compound	symmetry	functional	remark	net spin moment [μB/atom]
Ba3GeO	R-3	r²SCAN+rVV10	-	0.0
YMoSbO6	P-42_1m, no. 113	r²SCAN+U+rVV10	-	0.0
Sc3C2F	Cmcm, no. 63	DFT-PBEsol	-	0.0
La3RuSbSiO2Br	P4/nmm, no. 129	r²SCAN+rVV10	-	0.0
Fe3As	Pm-3n, no. 223	DFT (r2SCAN)	-	2.0
yttrium monoselenide	R3m, no. 160	DFT (r2SCAN)	-	0.0
Ti3C2Bi	P6_3/mmc, no. 194	DFT (r2SCAN)	-	0.0
Na2Mg4GaAlTe8	P1, no. 1	r²SCAN+rVV10	-	0.0
HfTi3N2	Amm2	DFT (r2SCAN)	-	0.0
trigonal trimagnesium diantimonide	-	r²SCAN+rVV10	-	0.0
Cs6Pb5GaBr18	P-1, no. 2	r²SCAN+rVV10	-	0.0
Ti2TaAl9	I4/mmm	DFT (r2SCAN)	-	0.0
CoOsAl2	Fm-3m, no. 225	DFT (r2SCAN)	-	0.0
alpha-LiAlSiO4	R3, no. 146	DFT (r2SCAN)	-	0.0
SnTaS3	P-1	r²SCAN+rVV10	the magnetic order is undecided	0.0
TbCuS2	P2_1/c, no. 14	r²SCAN+rVV10	4f moments left out	0.0
CsHf6Zr3N12	P-31m, no. 162	DFT (r2SCAN)	-	0.0
Fe3CoGa	Cm, no. 8	DFT (r2SCAN)	-	1.9
iron diboride	P2_1/m, no. 11	DFT (r2SCAN)	-	0.0
Ga7TcSi8O28	P1, no. 1	DFT (r2SCAN)	-	0.1
HgSCl	P-3m1, no. 164	r²SCAN+rVV10	-	0.0
Ag2Ga2SeS3	C2, no. 5	r²SCAN+rVV10	-	0.0
In2GaAlP4	Pc, no. 7	r²SCAN+rVV10	-	0.0
Pd2Ta5N4	P63/mmc	DFT (r2SCAN)	-	0.0
PdNb9S16	P-3m1, no. 164	DFT (r2SCAN)	the magnetic order is undecided	0.0
RaSn2O5	P-1, no. 2	hybrid DFT (HSE06)	-	0.0
NaBa2Sr2SiS4	P-42m, no. 111	DFT (r2SCAN)	-	0.0
Zr5Si2SbO	Cmcm, no. 63	DFT (r2SCAN)	-	0.0
BaLa2O4	P2_1/m, no. 11	DFT (r2SCAN)	-	0.0
K2ScCuP2	P-4m2, no. 115	r²SCAN+rVV10	-	0.0
HfNi4Cu	P6_3mc, no. 186	DFT (r2SCAN)	the magnetic order is undecided	0.2
strontium metatantalate	P-31m, no. 162	r²SCANh	-	0.0